Calculated properties

Task: estimate the DFT (PBEsol) result for CuRh2Zn (I-4m2).
Answer: calculated band gap 0.00 eV

Q: What does hybrid DFT (HSE06) give for Al3InP2Sb2 (Cmm2, No. 35)?
A: The calculated band gap is 1.12 eV.

Q: What does DFT (r2SCAN) give for Cu3Au-type Pt3V (-3% [001] uniaxial strain)?
A: The calculated band gap is 0.00 eV.

Q: What does DFT (PBEsol) give for BiPdSc (F-43m, No. 216) (at the lattice parameters of LaPdBi)?
A: The calculated band gap is 0.00 eV.

Q: What does optB88-vdW give for TaV3CN (Cm)?
A: The calculated band gap is 0.00 eV.

Task: estimate the GW (G₀W₀@HSE06) result for arsenic(III) fluoride (Cmcm, No. 63).
Answer: calculated band gap 6.95 eV

Q: What does AM05 give for CaHfSe3 (P-1, No. 2)?
A: The calculated band gap is 0.37 eV.

Q: What does DFT (PBEsol) give for VSi5C6 (P3m1)?
A: The calculated band gap is 0.00 eV.

Task: estimate the DFT (r2SCAN) result for YLu3Zr2P6 (Amm2) (-0.75% biaxial strain in the (010) plane).
Answer: calculated band gap 0.00 eV

Task: estimate the hybrid DFT (HSE06) result for AgAlPbTe3 (Cm, No. 8).
Answer: calculated band gap 1.52 eV

Q: What does r2SCANh give for AsCs2Rb (Fm-3m, No. 225)?
A: The calculated band gap is 1.17 eV.

Task: estimate the hybrid DFT (HSE06) result for Ba2Sb (I4/mmm, No. 139) (ε = -1.5% along [110], all other strain components zero).
Answer: calculated band gap 0.00 eV